At the PBEsol level, a neutral Pu vacancy in PuAl3 (space group Pm-3m) (32-atom cell, Pu-rich) shows a formation enthalpy of 3.02 eV.
According to HSE06, C4Nb3Ta3W2 (space group #156) has an electronic density of states near the Fermi level (within about 0.4 eV) of 0.285 states/eV per atom.